{"compound": "Pt3Rh2Fe2Ti", "space_group": "Ibam, no. 72", "method": "GGA-PBE", "volume [Å³ per atom]": 14.4}
{"compound": "WTiCN", "space_group": "R3m, no. 160", "method": "RPBE", "volume [Å³ per atom]": 10.3}
{"compound": "ZnTi6Sb", "space_group": "P-6m2, no. 187", "system": "at 7.5 GPa", "method": "revTPSS", "density of states within about 0.2 eV of the Fermi level [states/eV per atom]": 0.793}
{"compound": "SnMg2GeO6", "space_group": "R3, no. 146", "method": "SevenNet-l3i5 (machine-learned potential)", "elastic constant C44 [GPa]": 66.72, "Poisson's ratio (Hill average)": 0.276, "longitudinal speed of sound in a polycrystal [km/s]": 7.063, "transverse speed of sound in a polycrystal [km/s]": 3.929, "elastic Debye temperature [K]": 587.4}